{"formula": "wurtzite GaN", "sg": "P63mc", "case": "vacancy of N, charge +2, spin 1/2, about C3v symmetry, nucleus: Ga with 4 N at 1.93 to 2.00 Å, 5.3 Å from the atom with the most spin, mean of 3 alike", "xc": "hybrid DFT (HSE06)", "remark": "this charge is never the stable one", "e²qQ/h for ⁶⁹Ga [MHz]": 17.3, "EFG asymmetry (Vxx − Vyy)/Vzz": 0.39, "local spin population from Voronoi analysis [electrons]": 0.003, "Ns↑ − Ns↓ in the atom's PAW sphere [electrons]": 0.001, "spin-up minus spin-down p occupation in the atom's PAW sphere [electrons]": 0.001, "integrated d spin density inside the atomic PAW sphere [electrons]": 0.001}
{"formula": "OH-terminated α-cristobalite SiO₂(101) with 4.9 single Si-OH groups per nm²", "case": "band of the torsion of OH bonded to Hf (one mode per cell) at the reacting site before the step Hf-O-H* + ZrCl4 → Hf-O-ZrCl3* + HCl (earlier: HfCl4 binds at O-H and loses Cl as HCl, then H2O replaces the grafted group's Cl with OH, releasing HCl (three times)), 1.6 nm² cell", "xc": "DFT (PBEsol)", "remark": "not checked against measurements; less sure, as it couples to atoms that were held", "per-cell infrared absorption intensity for light polarized normal to the surface [km/mol]": 11}
{"formula": "decomposition of adsorbed SiClN(C(CH₃)(NCH₃))(CH₃) to adsorbed SiN(C(CH₃)(NCH₃))(CH₃) and adsorbed Cl over the Ru/Si-terminated (110) surface of RuSi in the CsCl structure", "xc": "harmonic transition-state theory on r2SCAN+rVV10//rev-vdW-DF2", "remark": "the same calculation in rev-vdW-DF2 missed its lab check on barriers; the surface itself rearranges; a lower minimum than the products' lies just after the saddle", "log10 of the reverse rate constant in s⁻¹ at 300 °C, per site at unit coverages": 11.2}
{"formula": "rutile TiO₂", "sg": "P4₂/mnm, No. 136", "case": "Au_Ti", "xc": "DFT (r2SCAN)", "shortest Au–O bond length, q = -2 [Å]": 2.08, "displacement of Au from the lattice site in charge state -2 [Å]": 0.00, "shortest Au–O bond length, q = -3 [Å]": 2.12, "displacement of Au from the lattice site in charge state -3 [Å]": 0.01}
{"formula": "amorphous InGaZnO₄ with a surface OH density of 6.9 nm⁻²", "case": "C atom (in CO2; bonded to 2 O, and to O of the surface) of reacted CO2 (turned into CHO3 (with OH from the slab, on In and Zn)), coverage 0.86 per nm²", "xc": "HSE06 ΔSCF on r2SCAN+rVV10 geometries", "remark": "its lab check passed, but had no case like this; one small patch, and a learned potential made the glass; the surface is metastable, as it has a lower form; other products may be lower; less sure, as electrons probably drifted into a level that the hole pulls down", "C 1s BE (vs. E_vac of the adsorbate-free surface, one-point calibration to experiment) [eV]": 295.28}
{"formula": "Zr-substituted rutile TiO₂ (1 Zr_Ti per 8-f.u. cell)", "case": "(110) film clamped to the lattice of RuO2, space group P1", "xc": "DFT (PBEsol)", "remark": "not checked against measurements; functionals give different space groups; for one orientation of the dopants", "ω_min of the optical phonons at Γ (24-atom cell, nonanalytic term excluded) [cm^-1]": 25, "maximum zone-center optical frequency ω_max for the 24-atom cell excluding LO-TO splitting [cm^-1]": 826}
{"formula": "monoclinic HfO2", "sg": "P21/c", "case": "Au on Hf's site, charge +2, spin 1/2, about C1 symmetry, nucleus: Hf with 7 O at 2.02 to 2.24 Å, 2.15 Å from the atom with the most spin", "xc": "r2SCAN on HSE06 geometries", "local spin population from Voronoi analysis [electrons]": -0.011}
{"formula": "diamond-cubic Ge", "sg": "Fd-3m", "case": "Rh on Ge's site, net spin 1 μB at charge 0 and 0 μB at charge -1", "xc": "hybrid DFT (HSE06)", "remark": "such barriers missed their lab check, and real ones can be far lower", "Marcus electron-capture barrier, q = 0 [eV]": 0.04, "Marcus activation energy for hole capture by the defect in charge state -1 [eV]": 0.08}